Computed values

| Crystal | Space group | Case | Theory | Result |
|---|---|---|---|---|
| La₃YMn₂O₈ | P4mm | - | PBE+U | largest atomic spin magnetic moment 4.470 Bohr magnetons |
| AlNbO₄ (aluminum niobate) | P4̄m2 | - | r2SCAN meta-GGA | directionally averaged hole effective mass (harmonic mean) 1.073 m0 |
| LaBiAl₂O₆ | P3̄m1 | - | r2SCAN meta-GGA | ΔE_f -2.68 eV per atom |
| VS₂ (vanadium disulfide) | - | two-dimensional (2D) nanosheet, -0.75% uniaxial strain along the shortest lattice vector | DFT (PBEsol) | total magnetic moment per atom 0.26 Bohr magnetons per atom |